Calculated properties

orthorhombic WTi2CoN5 (Pmn2_1)
functional: DFT (r2SCAN)
enthalpy of formation: -1.02 eV atom⁻¹